First-principles data

* aqueous cleavage of the Ge-H bond of Ge(GeH3)3-H (a cluster model of germanium) by F⁻ with NH4⁺, reactants plus 3 explicit H2O, preformed etchant complex conc. 1 M, direct non-adduct route: B3LYP-D4/C-PCM (remark: this method missed its lab check; ωB97M-V's barriers for Ge and SiGe are far above those from measured etch rates) Gibbs energy rise at 25 °C (between the two points that set ωB97M-V's barrier) 148.1 kJ/mol
* SiGe (F-43m) with 6.25% of the Ge atoms replaced by V (1.5×10²¹ cm⁻³), chemically ordered alloy, periodic neutral impurities, r2SCAN lattice of the undoped host, spin-orbit coupling neglected: r²SCAN (remark: not checked against measurements; one dopant per cell can't show mixed charge states) number of free holes per dopant 1
* amorphous 3:2:1 indium-gallium-zinc oxide, O atom (bonded to 1 In, 2 Ga and 1 Zn at 1.99 to 2.09 Å), quenched structure 8, no defects: r²SCAN (remark: such values missed their lab check; a learned potential made the glass) quadrupole coupling C_Q of ¹⁷O -2.21 MHz, field-gradient asymmetry η 0.32
* sixfold-coordinated site on the α-AlF3 (01-12) surface, ligand transfer F* + Al(C2H5)3 → C2H5* + AlF(C2H5)2, which hands C2H5 to a top Al atom (originally bonded to 6 F), 1.92 nm² slab cell: transition-state theory on ωB97M-V//r²SCAN+rVV10 (remark: r2SCAN+rVV10 missed its lab check on barriers; a higher saddle may lie on the way; a lower path may exist; the products lie above the transition state) log10 of the rate constant of crossing the barrier in s⁻¹ (from the adsorbed state, 150 °C) -2.4, log10 of the rate constant of crossing the barrier in s⁻¹ (from the adsorbed state, 250 °C) 0.6, log10 of the rate constant of crossing the barrier in s⁻¹ (from the adsorbed state, 350 °C) 2.5